First-principles data

## TaRb3S4 (Pnma)
r2SCAN and r2SCAN+rVV10 results
highest infrared-active longitudinal optical mode frequency: 450 cm⁻¹

## Gd3La13O24 (C2)
r2SCAN and HSE06 results
highest infrared-active longitudinal optical mode frequency: 561 cm⁻¹

## chernovite-(Y) (YAsO4)
r²SCAN results
highest infrared-active longitudinal optical mode frequency: 936 cm⁻¹

## Y3LaO6 (C2)
r²SCAN results
highest infrared-active longitudinal optical mode frequency: 603 cm⁻¹

## SnGe2O6 (C2/c)
r²SCAN results
highest infrared-active longitudinal optical mode frequency: 1005 cm⁻¹

## SrBa8B6N12 (Pm-3m)
r²SCAN results
remark: has imaginary modes
highest infrared-active longitudinal optical mode frequency: 1726 cm⁻¹

## SrCO3 (P21/m)
r²SCAN results
highest infrared-active longitudinal optical mode frequency: 1557 cm⁻¹

## MoSr3N4 (C2/c)
r²SCAN results
highest infrared-active longitudinal optical mode frequency: 871 cm⁻¹

## CdAsP (I212121)
r²SCAN results
highest infrared-active longitudinal optical mode frequency: 365 cm⁻¹

## HgGeSe (P3m1)
r2SCAN and r2SCAN+rVV10 results
highest infrared-active longitudinal optical mode frequency: 276 cm⁻¹

## inverse spinel Al2NiO4 (Imma)
r2SCAN+U and HSE06 results
highest infrared-active longitudinal optical mode frequency: 870 cm⁻¹

## Sr2GeO4 (Fddd)
r²SCAN results
highest infrared-active longitudinal optical mode frequency: 770 cm⁻¹

## SnSr2S3F2 (Pnma)
r²SCAN results
highest infrared-active longitudinal optical mode frequency: 427 cm⁻¹

## ScAlCO (R-3m)
r²SCAN results
highest infrared-active longitudinal optical mode frequency: 785 cm⁻¹

## VBr3 (P-1)
r2SCAN+U+rVV10 and HSE06 results
highest infrared-active longitudinal optical mode frequency: 321 cm⁻¹

## BeLi2Cl4 (Pnma)
r²SCAN results
highest infrared-active longitudinal optical mode frequency: 641 cm⁻¹

## ZrCr2O8 (P-3m1)
r2SCAN and r2SCAN+rVV10 results
remark: has imaginary modes
highest infrared-active longitudinal optical mode frequency: 1096 cm⁻¹

## ReLi5O6 (C2/m)
r²SCAN results
highest infrared-active longitudinal optical mode frequency: 803 cm⁻¹

## Pt2La2O5 (P42/m)
r²SCAN results
highest infrared-active longitudinal optical mode frequency: 611 cm⁻¹

## Cu2Mn(AsO4)2 (P-1)
r2SCAN+U and HSE06 results
highest infrared-active longitudinal optical mode frequency: 912 cm⁻¹

## UCs2Br6 (Fm-3m)
r2SCAN+U and HSE06 results
highest infrared-active longitudinal optical mode frequency: 205 cm⁻¹

## Hg3AsSe4Br (P63mc)
r2SCAN and r2SCAN+rVV10 results
highest infrared-active longitudinal optical mode frequency: 272 cm⁻¹

## La2NTeF (I-4m2)
r²SCAN results
highest infrared-active longitudinal optical mode frequency: 524 cm⁻¹

## CoBF5 (C2/c)
r2SCAN+U and HSE06 results
highest infrared-active longitudinal optical mode frequency: 1150 cm⁻¹

## Bi2Se2S (R3m)
r2SCAN and r2SCAN+rVV10 results
highest infrared-active longitudinal optical mode frequency: 246 cm⁻¹

## Sr6YFeB6O18 (R-3)
r2SCAN+U and HSE06 results
highest infrared-active longitudinal optical mode frequency: 1352 cm⁻¹

## Ba2CoSi2O7 (P-421m)
r2SCAN+U and HSE06 results
highest infrared-active longitudinal optical mode frequency: 1050 cm⁻¹

## Hg3O2Cl2 (P21/c)
r²SCAN results
highest infrared-active longitudinal optical mode frequency: 565 cm⁻¹

## Pd3Mn2O8 (C2/m)
r2SCAN+U and HSE06 results
highest infrared-active longitudinal optical mode frequency: 657 cm⁻¹

## AgCN4H4 (P-1)
r2SCAN and r2SCAN+rVV10 results
highest infrared-active longitudinal optical mode frequency: 3472 cm⁻¹

## YbCsCl3 (Pm-3m)
r2SCAN and r2SCAN+rVV10 results
highest infrared-active longitudinal optical mode frequency: 274 cm⁻¹

## SrAl2SiO6 (C2/c)
r²SCAN results
highest infrared-active longitudinal optical mode frequency: 1138 cm⁻¹